Simulation summary

r2SCAN run on orthorhombic BaCaGe [Pnma] finished: vibrational free energy (50 K) = 20 meV/atom, vibrational free energy (100 K) = 13 meV/atom, vibrational free energy (200 K) = -15 meV/atom, vibrational free energy (298 K) = -55 meV/atom, vibrational free energy (600 K) = -220 meV/atom, vibrational free energy (1000 K) = -500 meV/atom